When the gas-phase dissociation Pd(OH)(dmap) → Pd(dmap) + OH (dmap: 1-dimethylamino-2-propoxo) is calculated with r2SCAN-D4//ωB97X-D3(BJ) (remark: not checked against measurements), the bond dissociation energy at 0 K is 3.09 eV.
We ran ωB97M-V//ωB97X-D3(BJ) on the gas-phase dissociation Cr(CO)4(NMe3) → Cr(CO)4 + NMe3 (remark: not checked against measurements) and found that its bond dissociation energy at 0 K is 1.42 eV.
When the gas-phase dissociation LaH(tBu)2 → LaH(tBu) + tBu is calculated with B2GP-PLYP-D3(BJ)//ωB97X-D3(BJ) (remark: not checked against measurements), the bond dissociation energy at 0 K is 2.48 eV.
When the loss of AsH3 from TiF4(AsH3) to give TiF4 in the gas phase is calculated with CCSD(T)//ωB97X-D3(BJ) (remark: not checked against measurements; some of this molecule's thresholds have a large triples correction), the bond dissociation energy at 0 K is 0.14 eV.
We ran r2SCAN-D4//ωB97X-D3(BJ) on the gas-phase dissociation Nb(O)Et3 → Nb(O)Et2 + C2H5 (remark: not checked against measurements) and found that its bond dissociation energy at 0 K is 2.49 eV.
When the gas-phase dissociation Y(iPr)Cl2 → YCl2 + iPr is calculated with r2SCAN-D4//ωB97X-D3(BJ) (remark: not checked against measurements), the bond dissociation energy at 0 K is 2.44 eV.
When the gas-phase dissociation Sn(allyl)Me3 → Sn(allyl)Me2 + CH3 is calculated with CCSD(T)//ωB97X-D3(BJ) (remark: not checked against measurements), the bond dissociation energy at 0 K is 2.96 eV.
We ran PBE0-D3(BJ)//ωB97X-D3(BJ) on the gas-phase dissociation Ti(vinyl)(NMe2)3 → Ti(vinyl)(NMe2)2 + NMe2 (remark: not checked against measurements) and found that its bond dissociation energy at 0 K is 3.30 eV.